DFT results

FeOF (space group Pmc21)
functional: r2SCAN+U
nearest neighbours (Fe–O): 1.88 Å
nearest neighbours (Fe–F): 2.10 Å

tetragonal Zn3PtLa2Ge4 (space group P-4m2)
functional: r²SCAN
nearest neighbours (Zn–Ge): 2.45 Å
nearest neighbours (Pt–Ge): 2.56 Å
nearest neighbours (La–Ge): 3.30 Å

LiCe2Ir4Si3 (space group P-4m2)
functional: r²SCAN
nearest neighbours (Ir–Si): 2.39 Å
nearest neighbours (Li–Ir): 2.48 Å
nearest neighbours (Ce–Ir): 3.08 Å

tetragonal ordered Ni3Ge0.8Si0.2 (space group P4/mmm)
functional: r²SCAN
nearest neighbours (Ni–Ni): 2.44 Å
nearest neighbours (Ni–Si): 2.44 Å
nearest neighbours (Ni–Ge): 2.49 Å

Sr5Rh2 (space group C2/c)
functional: r²SCAN
nearest neighbours (Sr–Rh): 2.99 Å

orthorhombic SnZrSe4 (space group Cmc2_1)
functional: r2SCAN+rVV10
nearest neighbours (Se–Se): 2.36 Å
nearest neighbours (Sn–Se): 2.62 Å
nearest neighbours (Zr–Se): 2.76 Å

tetragonal CoMo2Ti3 (space group P4/mmm)
functional: r²SCAN
nearest neighbours (Ti–Co): 2.64 Å
nearest neighbours (Ti–Mo): 2.71 Å

C15H13ClN2OS (space group P-1)
functional: r2SCAN+rVV10
nearest neighbours (H–N): 1.03 Å
nearest neighbours (C–H): 1.08 Å
nearest neighbours (C–N): 1.28 Å
nearest neighbours (C–O): 1.33 Å
nearest neighbours (C–C): 1.38 Å
nearest neighbours (C–S): 1.69 Å